rev-vdW-DF2 predicts that nitrogen on the oxygen site (next to 4 Sn) in SnGeO2 (space group P4/nmm, #129) (1 in 16) has a computed widest gap near the Fermi level of 0.730 eV and a computed gap between filled and empty levels of 0.000 eV.
r²SCAN gives I substituting for Te in rock-salt LaTe (space group Fm-3m) (1 in 16) a density of states within about 0.4 eV of the Fermi level of 0.688 states/eV per atom.